DFT results

Ba₆SiGeO₂ [I4̄2m] (-1.5% [110] uniaxial strain) was studied in DFT-PBEsol, where its energy relative to the unstrained cell equals 1.326 meV/atom and its uniaxial stress, positive in tension equals -0.893 GPa.
MnFe₄Co₂Pd [I4/mmm] was studied in DFT-PBEsol, where its density equals 8.872 g/cm³, its mean distance to the nearest neighbour equals 2.481 Å, its lattice constant a equals 5.731 Å, its lattice constant c equals 5.728 Å and its mean distance from the Pd site to its 8 nearest neighbours equals 2.481 Å.
Within r²SCAN+D4, C₉H₅N [P1̄] (at 2 GPa) (remark: doubtful) is found to have an electron effective mass of 2.73 m_e.
Al8SiCN4S2 [Amm2] (-1.5% uniaxial strain along [100]) was studied in hybrid DFT (HSE06), where its density of states within about 0.4 eV of the Fermi level equals 0.073 states/eV per atom.
ZnV2O6 [Amm2] was studied in DFT-PBEsol, where its electron effective mass equals 1.54 m_e.
Mn₃FePd₄ [P2/m] (+0.5% isotropic strain within the (001) plane) was studied in DFT (r2SCAN), where its density of states within about 0.2 eV of the Fermi level equals 0.491 states/eV per atom, its spin polarisation near the Fermi level equals -52.71 % and its largest spin moment on one atom equals 4.065 μB.
Within MS2, Pb5STe4 [R-3m] (+2.25% biaxial strain in the (11-20) plane) is found to have a volume of 32.7 Å³/atom.
Within DFT-PBEsol, tantalum pentoxide [C2/m] (+3% shear, axes [001] and [010]) is found to have an onset of strong absorption (10 per μm) of 3.746 eV, a reflectance at 589 nm of 12.99 %, a refractive index at 589 nm of 2.127, an extinction coefficient at 589 nm of 0.000, a refractive index at 193 nm of 1.920 and an extinction coefficient at 193 nm of 1.259. In the lab, unstrained Ta2O5 (phase not stated) shows a refractive index of 2.24 (single crystal, at 514.5 nm).
As₂SO₂ [C2] (+4.5% equibiaxial strain in (001), other strain components zero) was studied in HSE06+D3, where its mean distance to the nearest neighbour equals 1.894 Å, its shortest distance from O to its first shell of neighbours equals 1.796 Å and its longest distance from O to its first shell of neighbours equals 1.807 Å.
Within SOGGA, V2MoO8 [C2/m] (at 2 GPa) is found to have a density of states within about 0.4 eV of the Fermi level of 0.164 states/eV per atom.
Within DFT-PBEsol, Sc5Ir6Al [Immm] is found to have a bulk modulus of 193 GPa.
Within DFT-PBEsol, PbSb₃ [R3̄m] is found to have a formation energy of 0.03 eV/atom.